First-principles data

Formula	Space group	Case	Functional	Remark	Result
wurtzite gallium nitride	-	defect pair of a Mn-for-Ga substitution and a Ga vacancy (Mn(Ga)–V(Ga)), net spin 5 μB at charge 0 and 4 μB at charge -1	r2SCAN meta-GGA	the spin is unsure; a lower electronic state was found; such energies were too low in their lab check	vertical emission energy for radiative electron capture at charge state 0 1.03 eV; vertical photoionisation energy for electron release from charge state -1 1.77 eV; vertical emission energy for radiative capture of a hole by the defect in charge state -1 0.60 eV; vertical optical transition energy for hole ionization at q = 0 1.33 eV
β-silicon nitride	P6₃/m	Ir interstitial (Irᵢ), net spin 2 μB at charge +1 and 1 μB at charge 0	HSE06 hybrid DFT	such energies were too low in their lab check	vertical emission energy for radiative electron capture at charge state +1 1.54 eV; vertical photoionisation energy for electron release from charge state 0 4.21 eV; vertical emission energy for radiative capture of a hole by the defect in charge state 0 1.55 eV; vertical optical transition energy for hole ionization at q = +1 4.23 eV
m-hafnium oxide	-	Pd-for-Hf substitution (Pd(Hf)), net spin 0 μB at charge 0 and 1 μB at charge -1	HISS	the host also self-traps holes; such values missed their lab check	vertical emission energy for radiative capture of a hole by the defect in charge state -1 1.35 eV; vertical optical transition energy for hole ionization at q = 0 4.05 eV
α-quartz SiO2	P3221	Y on Si's site, net spin 2 μB at charge +1 and 1 μB at charge 0	HISS	it has rearranged away from the named sites; the same atoms are lower as another defect; such values missed their lab check	vertical emission energy for radiative electron capture at charge state +1 5.30 eV; vertical photoionisation energy for electron release from charge state 0 8.95 eV; vertical optical transition energy for hole ionization at q = +1 3.68 eV
c-silicon	-	Tc interstitial (Tcᵢ), net spin 0 μB at charge +1 and 1 μB at charge 0	DD-r2SCAN	such values missed their lab check	vertical emission energy for radiative electron capture at charge state +1 0.57 eV; vertical photoionisation energy for electron release from charge state 0 0.60 eV; vertical emission energy for radiative capture of a hole by the defect in charge state 0 0.54 eV; vertical optical transition energy for hole ionization at q = +1 0.58 eV
IGZO	P2/m	Se-for-O substitution (Se(O)), with its cations ordered, on the O site with 1 Ga + 3 In neighbours at a mean 2.15 Å, net spin 1 μB at charge +1 and 0 μB at charge 0, in a metastable form at charge +1	r2SCAN meta-GGA	one charge is never the lowest (negative U); such energies were too low in their lab check	vertical emission energy for radiative electron capture at charge state +1 1.03 eV; vertical optical transition energy for hole ionization at q = +1 0.76 eV
4H-silicon carbide	P6₃mc	defect pair of a B-for-Si substitution and a Si vacancy (B(Si)–V(Si)), on the hexagonal site of Si and the hexagonal site of Si, net spin 2 μB at charge -1 and 3 μB at charge -2, in a metastable form at charge -1	HISS	may be a broken-symmetry spin state; the spin is unsure; the pair isn't bound at some charges; such values missed their lab check	vertical emission energy for radiative electron capture at charge state -1 1.21 eV; vertical photoionisation energy for electron release from charge state -2 1.76 eV; vertical emission energy for radiative capture of a hole by the defect in charge state -2 1.92 eV; vertical optical transition energy for hole ionization at q = -1 2.47 eV
HZO	Pc	W-for-Hf substitution (W(Hf)), net spin 0 μB at charge +2 and 1 μB at charge +1	HISS	the host also self-traps holes; such values missed their lab check	vertical emission energy for radiative capture of a hole by the defect in charge state +1 2.36 eV; vertical optical transition energy for hole ionization at q = +2 4.47 eV
bixbyite indium oxide	Ia3̄	Fe-for-In substitution (Fe(In)), on the In site with 6 O neighbours at a mean 2.18 Å, net spin 3 μB at charge +2 and 4 μB at charge +1, in a metastable form at charge +1	HISS	a lower electronic state was found; such values missed their lab check	vertical emission energy for radiative electron capture at charge state +2 1.91 eV
alpha-alumina	-	Ru interstitial (Ruᵢ), net spin 2 μB at charge +4 and 1 μB at charge +3	HISS	the same atoms are lower as another defect; it has rearranged away from the named sites; an unsure charge correction; such values missed their lab check	vertical emission energy for radiative electron capture at charge state +4 6.88 eV; vertical photoionisation energy for electron release from charge state +3 9.15 eV; vertical emission energy for radiative capture of a hole by the defect in charge state +3 0.29 eV; vertical optical transition energy for hole ionization at q = +4 2.56 eV
w-aluminum nitride	-	Ru-for-Al substitution (Ru(Al)), net spin 0 μB at charge +1 and 1 μB at charge 0	DD-r2SCAN	such values missed their lab check	vertical emission energy for radiative electron capture at charge state +1 2.67 eV; vertical photoionisation energy for electron release from charge state 0 4.32 eV; vertical emission energy for radiative capture of a hole by the defect in charge state 0 2.33 eV; vertical optical transition energy for hole ionization at q = +1 3.98 eV